According to r2SCAN, Li₁₃P₄N₁₀Cl₃ in Fm3̄m, No. 225 has a calculated least direct gap of 4.44 eV. At the HSE06 level, YRbFr₂Br₆ in Fm3̄m, No. 225 shows a calculated least direct gap of 5.27 eV, a calculated band gap with spin-orbit coupling of 5.17 eV and a calculated least direct gap with spin-orbit coupling of 5.17 eV. At the HSE06 level, KNa4GeAs3 in Pnma shows a calculated least direct gap of 1.26 eV and a calculated band gap with spin-orbit coupling of 1.08 eV. At the HSE06 level, Bi₃Ca₅F in I4/mcm, No. 140 shows a calculated least direct gap of 0.42 eV and a calculated band gap with spin-orbit coupling of 0.00 eV. At the HSE06 level, CdXeF₁₀B₂ in P2₁/c, No. 14 shows a calculated least direct gap of 4.91 eV, a calculated band gap with spin-orbit coupling of 4.77 eV and a calculated least direct gap with spin-orbit coupling of 4.77 eV. At the HSE06 level, Nb₂InF₁₁ in Ibam, No. 72 shows a calculated least direct gap of 3.28 eV and a calculated band gap with spin-orbit coupling of 3.25 eV. At the HSE06 level, YSbTe in Pnma, No. 62 shows a calculated least direct gap of 1.02 eV, a calculated band gap with spin-orbit coupling of 0.41 eV and a calculated least direct gap with spin-orbit coupling of 0.96 eV. At the HSE06 level, Pb2NiUS5 in Cmc21 shows a calculated least direct gap of 1.40 eV. At the HSE06 level, CrAg₂Se₂F in Pmmn, No. 59 shows a calculated least direct gap of 0.49 eV. At the HSE06 level, Cu₂BaRb₂H₆ in C2/m, No. 12 shows a calculated least direct gap of 2.11 eV and a calculated band gap with spin-orbit coupling of 2.05 eV. At the HSE06 level, OsTl₃F₈ in P6₃mc, No. 186 shows a calculated least direct gap of 1.69 eV. At the HSE06 level, BiNpO₆H₂ in P1̄, No. 2 shows a calculated least direct gap of 2.45 eV, a calculated band gap with spin-orbit coupling of 2.04 eV and a calculated least direct gap with spin-orbit coupling of 2.08 eV. At the HSE06 level, CsHB₂P₂O₉ in P2₁/c, No. 14 shows a calculated least direct gap of 7.90 eV and a calculated band gap with spin-orbit coupling of 7.90 eV. At the HSE06 level, Zr₃IBr₇ in P3m1, No. 156 shows a calculated least direct gap of 1.45 eV and a calculated band gap with spin-orbit coupling of 1.38 eV. At the HSE06 level, FrTmHgSe3 in Cmcm (remark: 4f levels left out) shows a calculated least direct gap of 2.25 eV, a calculated band gap with spin-orbit coupling of 2.15 eV and a calculated least direct gap with spin-orbit coupling of 2.15 eV. At the HSE06 level, PmNaTe₂ in R3̄m, No. 166 (remark: 4f levels left out) shows a calculated least direct gap of 2.77 eV, a calculated band gap with spin-orbit coupling of 1.42 eV and a calculated least direct gap with spin-orbit coupling of 2.50 eV.